1. a shorted capacitor of polar (Pca21) Hf0.5Zr0.5O2 (001) between Ti-ended TiN(111) electrodes, 8 cation planes thick, ordered alloy, rock-salt TiN strained to fit the film, abrupt single-domain model, polarization counted from cubic fluorite, with Ta in place of the metal of the electrode's first plane at its top interface: TASK on r²SCAN+rVV10 geometries (remark: not checked against measurements) difference in average electron barrier height of the two interfaces (polarization up minus down) 0.55 eV
2. MFM capacitor at V = 0 (film: Pca21 ZrO₂ (111), both electrodes: Ru (0001)), 6 cation planes thick, hcp Ru strained to fit the film, abrupt single-domain model, polarization counted from cubic fluorite, with 1/2 O removed and 1/2 N added for each outermost cation at its top interface: r²SCAN+rVV10 (remark: not checked against measurements) difference in average electron barrier height of the two interfaces (polarization up minus down) -0.18 eV, excess energy of the P↑ state over the P↓ state -0.22 J/m^2, first-order offset voltage applied to the top electrode to make Pup and P_down equally stable 0.33 V
3. short-circuited TiN(111)/Al₀.₆₇Sc₀.₃₃N(0001)/TiN(111) capacitor with a wurtzite film and Ti-terminated electrodes, 8 cation planes thick, ordered alloy with zigzag chains of the rarer cation, rock-salt TiN strained to fit the film, abrupt single-domain model, with Hf in place of all the outermost cations at its top interface: RPBE on r²SCAN+rVV10 geometries (remark: not checked against measurements; the electrode is strained by up to 5.6%) difference in average electron barrier height of the two interfaces (polarization up minus down) -0.55 eV, excess energy of the P↑ state over the P↓ state -0.63 J/m^2
4. MFM capacitor at V = 0 (film: Pca21 Hf₀.₅Zr₀.₅O₂ (001), both electrodes: W (110)), 8 cation planes thick, ordered alloy, bcc W strained to fit the film, abrupt single-domain model, polarization counted from cubic fluorite, with Zr in place of all the outermost cations at its top interface: PBEsol on r²SCAN+rVV10 geometries (remark: not checked against measurements) difference in average electron barrier height of the two interfaces (polarization up minus down) 0.01 eV, excess energy of the P↑ state over the P↓ state -0.02 J/m^2